DFT results

| compound | space group | system | theory | remark | result |
|---|---|---|---|---|---|
| bilayer of α-In2Se3-type In2S3 (fourfold side up) on α-In2Se3-type In2S3 (fourfold side down) in AbBcA AcBbA stacking | - | at +4% biaxial strain, sites lettered from the bottom, anions in capitals | optB86b-vdW | not checked against measurements | E − E(AbBcA BaCcB) 130.38 meV per unit cell; interlayer distance between facing atomic planes 3.719 angstrom |
| Ge–O bond cleavage in Ge(OH)3-OGe(OH)3 (a cluster model of GeO2) by H3PO4 in aqueous solution | - | 3 further explicit waters, etchant at 1 mol/L, associative path | PBE0-D3(BJ)/SMD//B3LYP-D4 | this method missed its lab check | Gibbs free energy of the product complex relative to the separated reactants at 25 °C 2.1 kJ mol⁻¹ |
| NiSi2 (nickel disilicide) | Fm-3m | W diffusion by exchange with a vacancy, on Ni's site, paired with a vacancy of Ni | DFT (r2SCAN) | not checked against measurements | vacancy–solute binding energy, positive for attraction 0.19 eV |
| bilayer of GaSe-type Ga2SSe (S-Ga-Ga-Se from the bottom) on ZrS2 midway between AbC AccA and AbC BaaB stacking | - | sites lettered from the bottom, anions in capitals, strained to a common lattice | DFT (LDA) | not checked against measurements | energy relative to AbC AccA stacking 21.88 meV per unit cell; interlayer distance between facing atomic planes 3.018 angstrom; electrostatic potential offset between vacuum plateaus (top minus bottom) 279.7 mV |
| interface model 2 of SiO2 on Si(001) | - | Si dangling bond (backed by three Si, a centre of the Pb family) with added H near the interface, 1.1 Å into the Si from interface 1 | DFT (r2SCAN) | one site in one model; this method missed its lab check | bond length Si-H (q = 0) 1.485 angstrom; Si-H stretch harmonic vibrational frequency in the 0 charge state 2211 cm^-1; fundamental Si-H stretch frequency (anharmonic), charge state 0 2145 cm^-1; harmonic Si–²H stretching frequency, charge state 0 1591 cm^-1; ν_anh(Si-D), charge 0 1556 cm^-1 |
| dissociation of [Fe(NO3)(H2O)5]⁺ into [Fe(NO3)(OH)(H2O)4] and H⁺ in aqueous solution | - | ligand, in any protonation state: nitrate | r2SCAN-D4/SMD//B3LYP-D4 with no outer waters and a literature proton hydration energy | the same calculation in ωB97M-V/SMD missed its lab check; the method's mean absolute error on like measurements is 4.0 log units | acid ionization constant (pK_a) at 25 °C 7.9 |
| wurtzite Al0.75Sc0.25N with Ca on 2.08% of the cation sites and O on 2.08% of the anion sites | - | stress-free, one quasi-random Al35Sc12CaN47O cell, uniform polarization reversal through the layered hexagonal structure | r2SCAN+rVV10 | - | V/N_cation at the transition state 21.62 Å³; c/a ratio at the saddle point 1.292; calculated Eg (at the transition state) 2.27 eV |
| gas-phase dissociative electron attachment e⁻ + LaH(iPr)2 → La(iPr)2⁻ + H | - | - | r2SCAN-D4//ωB97X-D3(BJ) | not checked against measurements | minimum energy thermochemically required for the reaction at 0 K 2.38 eV |
| β-phase Si3N4 (0001) surface with areal densities of 6.0 NH2/nm² and 6.0 NH/nm² | - | band of the Si-N stretch of NH2 bonded to Hf and Si (the lower in wavenumber of 2 such; one mode per cell) at the reacting site after the step N-H* + HfBr4 → N-HfBr3* + HBr, 1.5 nm² cell | r2SCAN+rVV10 | the product may have lower forms; less sure, as it couples to atoms that were held | proportion of the band due to the named motion 77 % |
| amorphous InGaZnO4 with 6.9 OH per nm² | - | band of the O-H stretch of OH bonded to Ga and Mo (one mode per cell) at the reacting site after the step O-H* + MoO2Cl2 → O-MoO2Cl* + HCl, 1.2 nm² cell | DFT (PBEsol) | not checked against measurements; one small patch, and a learned potential made the glass; the product may have lower forms; rough, from few k-points | total in-plane IR intensity per cell (both components added) 45 km/mol |
| ferroelectric orthorhombic hafnium oxide | - | complex formed by a N-for-O substitution and a Sc-for-Hf substitution, charge +3, at a 3-fold site of O, C1 symmetry, local vibrational mode: the highest of 2 | DFT (r2SCAN) | its lab check passed, but had no case like this | change in harmonic vibrational frequency on ¹⁵N labelling of the ¹⁴N atom of the defect -22.9 cm^-1 |
| NbAl3 | I4/mmm | Sb migration by the vacancy mechanism, on Al's site, paired with a vacancy of Al | optB86b-vdW on r2SCAN geometries | the same calculation in r2SCAN missed its lab check | activation energy of diffusion at a fixed vacancy concentration 0.27 eV |